Simulation summary

Q: What does r2SCAN+D3(BJ)-ATM give for orthorhombic TiGeO4 (Cmmm, No. 65)?
A: The static dielectric constant κ is 51.6.

Q: What does LDA give for orthorhombic K2NaLiZn2Te4 (C222, No. 21)?
A: The heat of formation is -0.77 eV/atom.